Task: estimate the HSE06 ΔSCF on r²SCAN geometries result for the In_Zn-Cl_Se complex in cubic zinc monoselenide (charge 0, atom: Cl with 3 Zn at 2.37 to 3.02 Å and 1 In at 2.94 Å, part of the defect) (remark: such values missed their lab check, which had only other elements).
Answer: Cl 2p binding energy minus that of chlorine substituting for selenium in charge state +1 -1.20 eV

Q: What does r²SCAN ΔSCF give for the Mg_Al-Cl_O complex in α-aluminum(III) oxide (charge 0, atom: Cl with 3 Al at 2.12 to 2.24 Å, 1 Mg at 2.29 Å and 5 O at 2.70 to 2.71 Å, part of the defect) (remark: such values missed their lab check, which had only other elements)?
A: The Cl 2p binding energy minus that of chlorine substituting for oxygen in charge state +1 is -0.67 eV, the initial-state Cl 2p binding-energy shift with respect to the Cl_O defect with charge +1 is -0.74 eV and the final-state contribution to the Cl 2p core-level shift relative to Cl on the O site in charge state +1 is 0.07 eV.

Q: What does r²SCAN ΔSCF give for Cl on C's site next to Ti on Si's site in 4H-SiC in P63mc (4H polytype, charge +3, on the C site with 4 Si at 1.89 Å and the Si site with 4 C at 1.88 to 1.89 Å, atom: Cl with 3 Si at 2.29 to 2.30 Å and 1 Ti at 2.53 Å, part of the defect) (remark: such values missed their lab check, which had only other elements)?
A: The Cl 2p binding energy minus that of chlorine substituting for carbon in charge state +3 is -0.20 eV, the initial-state Cl 2p binding-energy shift with respect to the Cl_C defect with charge +3 is -0.22 eV and the final-state contribution to the Cl 2p core-level shift relative to Cl on the C site in charge state +3 is 0.02 eV.

Q: What does r²SCAN ΔSCF give for the Hf_Zr-Cl_O complex in baddeleyite (zirconium(IV) oxide) (charge +1, on the O site with 3 Zr at 2.05 to 2.16 Å, atom: Cl with 1 Hf at 2.42 Å, 4 Zr at 2.43 to 3.30 Å and 9 O at 2.65 to 3.07 Å, part of the defect) (remark: such values missed their lab check, which had only other elements)?
A: The Cl 2p binding energy minus that of chlorine substituting for oxygen in charge state +1 is 0.04 eV, the initial-state Cl 2p binding-energy shift with respect to the Cl_O defect with charge +1 is 0.02 eV and the final-state contribution to the Cl 2p core-level shift relative to Cl on the O site in charge state +1 is 0.02 eV.

Q: What does r²SCAN ΔSCF give for the V_Zn-Cl_S complex in zinc-blende ZnS in F-43m (charge -1, atom: Cl with 3 Zn at 2.44 Å, part of the defect) (remark: such values missed their lab check, which had only other elements)?
A: The Cl 2p binding energy minus that of chlorine substituting for sulfur in charge state +1 is -1.04 eV, the initial-state Cl 2p binding-energy shift with respect to the Cl_S defect with charge +1 is -1.15 eV and the final-state contribution to the Cl 2p core-level shift relative to Cl on the S site in charge state +1 is 0.11 eV.